Computed values

DFT-r2SCAN predicts that MgBaAsH (space group P3m1) has a static dielectric constant κ of 14.2.
an independent-particle absorption spectrum (r²SCAN, shifted to HSE06's gap) gives B3AsSe6 (space group R-3) a birefringence (λ = 589 nm) of 0.341, a real part of the complex refractive index at 589 nm of 2.25 and a calculated absorption onset relative to the band gap of 0.15 eV.
DFT-r2SCAN predicts that Ni3Ti2Ge (space group P6_3/mmc) has an atomic volume of 12.8 A^3/atom.
DFT-r2SCAN gives chalcopyrite SnZnP2 a theoretical density of 4.52 g/cm³, an energy above the convex hull of competing phases of -26 meV atom⁻¹ and a cohesion energy of 3.15 eV per atom. Experimentally, it has a density of 4.527 g/cm³ (chalcopyrite, X-ray).
DFT-r2SCAN predicts that AlMg3Ca2 (space group P6_3/mmc) has a flat-surface solar absorptance of 27 %, a localised surface plasmon Q factor (−ε_1/ε_2) for 300 nm light of 0.88, an optical reflectance for 300 nm light of 53 % and a visible light transmittance of a film 10 nm thick of 29 %.
DFT-PBEsol predicts that Th2CN4 (space group Cmce) (remark: without LO-TO splitting) has a highest Γ-point phonon frequency of 1986 cm^-1.
r²SCAN+rVV10 gives BeSrGe (space group P6_3/mmc) a calculated VBM–CBM gap of 0.00 eV.
r²SCAN+rVV10 gives Hg2TeO4 (space group C2/c) an atomic volume of 14.9 A^3/atom.
DFT-r2SCAN gives SiN (space group Pbca) a highest hole effective mass in any crystal direction of 0.90 m0, a splitting between the top two valence bands at the VBM of 1.01 eV, a minimum energy separation to the next conduction band for states near the CBM of 0.14 eV, a smallest energy separation to the next band among states near the valence band maximum of 0.94 eV, an energy of the lowest opposite-spin conduction state above the conduction band minimum of 0.00 eV and an absolute VBM offset between spin channels of 0.00 eV.
DFT-r2SCAN gives ZrSnO4 (space group Pca21) a calculated VBM–CBM gap of 3.57 eV.
DFT-r2SCAN gives MnRhAs (space group P-62m) a theoretical density of 8.58 g/cm³, an energy above the convex hull of competing phases of -19 meV atom⁻¹, a cohesion energy of 4.36 eV per atom and an electronic DOS g(E_F) of 0.54 per eV per atom.
rev-vdW-DF2 predicts that SnF2 (space group Cmcm) has a magnetic moment per atom of 0.00 μB per atom.
DFT-r2SCAN gives tetragonal WCaO4 a strongest IR peak position (770–1250 cm⁻¹) of 794 cm^-1, an IR intensity of the strongest mode between 770 and 1250 cm⁻¹ of 1837 km/mol per formula unit and an integrated infrared intensity per unit volume over the 770–1250 cm⁻¹ region of 35.38 km/mol per Å³.
DFT-r2SCAN predicts that SrAs (space group P6_3/mmc) (gap: own, wavelength: 589, thickness: 500) has a calculated absorption onset relative to the band gap of 0.23 eV, a calculated Kane parameter E_p for the transition across the lowest direct bandgap of 1.29 eV, a polarization-dependent absorption edge shift of 0.47 eV, an optical absorption coefficient α at 589 nm of 33.51 per μm, a maximum theoretical power conversion efficiency (PCE) of a solar absorber layer 500 nm thick of 3.3 % and a real part of the complex refractive index at 589 nm of 2.87.
DFT-r2SCAN gives Sn3Pt7Se12 (space group Pm) a theoretical density of 8.29 g/cm³, an energy above the convex hull of competing phases of 40 meV atom⁻¹ and a cohesion energy of 4.12 eV per atom.
r²SCAN+rVV10 predicts that NbLi3S4 (space group P-43m) has a theoretical density of 1.87 g/cm³, an energy above the convex hull of competing phases of 97 meV atom⁻¹ and a cohesion energy of 4.25 eV per atom. Experiment gives NbLi3S4 (rock salt) a density of 2.92 g/cm³ (powder, mechanochemically prepared, may contain amorphous phase, gas pycnometry).